rev-vdW-DF2 gives CH3CCHC on the Al/Cu-terminated (101) facet of the θ phase of CuAl2 a shortest bond from adsorbate C to surface Al of 1.98 Å, a shortest bond from adsorbate C to surface Cu of 2.21 Å, a longest C-C bond length within the adsorbate of 1.51 Å and a longest C-H bond length within the adsorbate of 1.11 Å.